Calculated properties

crystal & space group & system & theory & remark & result \\
\hline
CuCoFe$_{2}$B$_{4}$ & Imm2 & - & GGA-PBEsol & - & DOS within ~0.2 eV of E$_{F}$ 0.508 states/eV per atom; spin polarization near the Fermi level -38.63 %; maximum site-projected spin moment 0.878 Bohr magnetons \\
AlMo$_{8}$ & C2/m & - & TM & - & DOS within ~0.2 eV of E$_{F}$ 0.560 states/eV per atom \\
Ag$_{3}$Pt$_{3}$La$_{2}$ & Amm2 & biaxially strained by +3.6% in the (001) plane, cell otherwise fixed & GGA-PBEsol & - & DOS within ~0.2 eV of E$_{F}$ 0.508 states/eV per atom; ΔE vs. the undeformed cell 37.27 meV atom⁻¹; average in-plane stress (tensile positive) 7.347 GPa \\
Al$_{3}$IrCu$_{2}$ & P4/mmm & - & r²SCAN & - & DOS within ~0.2 eV of E$_{F}$ 0.298 states/eV per atom \\
TaFeGa5 & P4/mmm & -2.25% biaxial strain in the (001) plane & LDA & doubtful: the k-mesh, or the interpolation on it, may be too coarse & DOS within ~0.2 eV of E$_{F}$ 0.432 states/eV per atom \\
InFe$_{6}$Si & R-3m & - & BEEF-vdW & - & DOS within ~0.2 eV of E$_{F}$ 0.803 states/eV per atom; spin polarization near the Fermi level -37.26 %; maximum site-projected spin moment 2.429 Bohr magnetons \\
IrCuO4 & Cmmm & - & r²SCAN & - & DOS within ~0.2 eV of E$_{F}$ 0.434 states/eV per atom; spin polarization near the Fermi level 21.44 %; maximum site-projected spin moment 0.665 Bohr magnetons \\
BaYCu2Sn2 & P-3m1 & - & HSE12s & - & DOS within ~0.2 eV of E$_{F}$ 0.372 states/eV per atom \\
Nb$_{2}$PtS$_{6}$ & C2/m & under 2 GPa pressure & r2SCAN+rVV10 & - & DOS within ~0.2 eV of E$_{F}$ 0.150 states/eV per atom \\
BiLuY & P4/nmm & with the lattice vectors of YLuSb & GGA-PBEsol & - & DOS within ~0.2 eV of E$_{F}$ 0.736 states/eV per atom \\
Tl$_{4}$Se$_{5}$Te & I4/m & under 1 GPa pressure & GGA-PBEsol & - & DOS within ~0.2 eV of E$_{F}$ 0.530 states/eV per atom \\
Nb$_{2}$Ta$_{2}$Ti$_{2}$C$_{3}$ & C2/m & - & GGA-PBEsol & - & DOS within ~0.2 eV of E$_{F}$ 0.467 states/eV per atom \\
trigonal ReTi2S2Se4 & P3m1, no. 156 & - & LDA & - & DOS within ~0.2 eV of E$_{F}$ 0.417 states/eV per atom \\
Y3Sc3RhPbSi & P-6 & -1.2% biaxial strain in the (0001) plane & MS2 & doubtful: the average over energy may be far from the value at the Fermi level itself, and can even change the other way & DOS within ~0.2 eV of E$_{F}$ 1.014 states/eV per atom \\
Nd2Ir3RhGe4 & P-4m2 & at 5 GPa & r²SCAN & - & DOS within ~0.2 eV of E$_{F}$ 0.493 states/eV per atom \\
Al$_{3}$Pd$_{2}$Hf$_{3}$ & P-62m & with the lattice vectors of Hf$_{3}$Pd$_{2}$In$_{3}$ & r²SCAN & - & DOS within ~0.2 eV of E$_{F}$ 0.580 states/eV per atom \\
TiAl3-type InPd$_{3}$ & - & [100] axis strained uniaxially by +3% & GGA-PBEsol & - & DOS within ~0.2 eV of E$_{F}$ 0.398 states/eV per atom; average Fermi velocity 6.443 10⁵ m/s; ΔE vs. the undeformed cell 4.225 meV atom⁻¹; applied uniaxial stress (σ > 0 for tension) 3.013 GPa \\
Ti$_{3}$Sc$_{2}$N$_{4}$ & P-3m1 & - & GGA-PBEsol & doubtful & DOS within ~0.2 eV of E$_{F}$ 0.430 states/eV per atom \\
HfTiCN & P4/mmm & - & LDA & - & DOS within ~0.2 eV of E$_{F}$ 0.279 states/eV per atom; average Fermi velocity 6.952 10⁵ m/s \\
Ru$_{3}$Cr & Pmmn & - & HSE & - & DOS within ~0.2 eV of E$_{F}$ 0.773 states/eV per atom; G$_{H}$ 189.6 GPa; isotropic Young's modulus in the Voigt–Reuss–Hill (VRH) scheme 479.8 GPa; Poisson's ratio (Voigt–Reuss–Hill average) 0.265; longitudinal sound speed in the polycrystalline material 7.166 km/s; transverse elastic wave velocity in the polycrystal 4.051 km/s \\
LaLi3Al2 & P6/mmm & - & MS-PBEl & - & DOS within ~0.2 eV of E$_{F}$ 0.688 states/eV per atom \\
diplatinum silicide & P-62m & [0001]–[1-100] shear strain: +2.25% & SCAN+rVV10 & - & DOS within ~0.2 eV of E$_{F}$ 0.199 states/eV per atom \\
KCaTa2O6 & Fm-3m & - & HSE & - & DOS within ~0.2 eV of E$_{F}$ 0.134 states/eV per atom \\
BiHfMg$_{2}$O$_{6}$ & R3 & - & r2SCAN+rVV10 & doubtful: the average over energy may be far from the value at the Fermi level itself, and can even change the other way & DOS within ~0.2 eV of E$_{F}$ 0.484 states/eV per atom \\